Computed values

We ran DFT-PBEsol on Li₂NaCsTe₂ (space group P4mm) and found that its elastic stiffness constant C13 is 11.14 GPa, its elastic stiffness constant C33 is 22.85 GPa, its elastic stiffness constant C44 is 2.75 GPa, its Poisson's ratio (Voigt–Reuss–Hill average) is 0.320, its aggregate compressional wave velocity V_P is 2.616 km s⁻¹ and its polycrystalline shear wave velocity is 1.345 km s⁻¹.